First-principles data

According to r2SCAN+U, Ni2IO6 (space group Pnnm) has a largest atomic moment of 1.49 μB, a magnetisation of 0.36 T, a size of the spin polarisation at Fermi level of 100 % and a lead of parallel spins over the best other order of 20 meV per magnetic atom.
According to r2SCAN+rVV10, Ni4Pd5 (space group Immm) has a largest atomic moment of 1.04 μB, a magnetisation of 0.52 T, a size of the spin polarisation at Fermi level of 72 % and a lead of parallel spins over the best other order of 23 meV per magnetic atom.
According to DFT (r2SCAN), MgCoNi (space group Cmcm) has a largest atomic moment of 1.82 μB, a magnetisation of 0.62 T, a size of the spin polarisation at Fermi level of 40 % and a lead of parallel spins over the best other order of 17 meV per magnetic atom.
According to DFT (r2SCAN), LiMnHfSe4 (space group Imma) has a largest atomic moment of 3.87 μB, a magnetisation of 0.00 T and a lead of parallel spins over the best other order of -10 meV per magnetic atom.
At the DFT (r2SCAN) level, Fe4Ni5Zn (space group Pmmm) (remark: the magnetic order is undecided) shows a largest atomic moment of 3.02 μB, a magnetisation of 1.50 T, a size of the spin polarisation at Fermi level of 47 % and a lead of parallel spins over the best other order of 3 meV per magnetic atom.
According to r2SCAN+U, ZnNiP4O12 (space group C2/c) has a largest atomic moment of 1.74 μB, a magnetisation of 0.00 T and a lead of parallel spins over the best other order of -2 meV per magnetic atom.
At the DFT (r2SCAN) level, DyMnFe (space group Imma) (remark: 4f moments left out) shows a largest atomic moment of 3.55 μB, a magnetisation of 0.00 T, a size of the spin polarisation at Fermi level of 0.00 % and a lead of parallel spins over the best other order of -82 meV per magnetic atom.
According to DFT (r2SCAN), TmTa2Fe9 (space group R-3m) (remark: 4f moments left out) has a largest atomic moment of 2.66 μB, a magnetisation of 1.30 T, a size of the spin polarisation at Fermi level of 7 % and a lead of parallel spins over the best other order of 124 meV per magnetic atom.
According to r2SCAN+U, MnGaGeO5 (space group Pnnm) has a largest atomic moment of 3.31 μB, a magnetisation of 0.00 T and a lead of parallel spins over the best other order of -44 meV per magnetic atom.
At the DFT (r2SCAN) level, magnesium thiochromite (MgCr2S4) (space group Fd-3m) shows a largest atomic moment of 2.80 μB, a magnetisation of 0.53 T and a lead of parallel spins over the best other order of 9 meV per magnetic atom.
At the DFT (r2SCAN) level, Sr5Cr5O14 (space group R-3m) shows a largest atomic moment of 2.25 μB, a magnetisation of 0.00 T and a size of the spin polarisation at Fermi level of 93 %.
According to DFT (r2SCAN), vanadium arsenide (VAs) (space group Cmcm) has a largest atomic moment of 1.56 μB, a magnetisation of 0.00 T, a size of the spin polarisation at Fermi level of 0.00 % and a lead of parallel spins over the best other order of -92 meV per magnetic atom.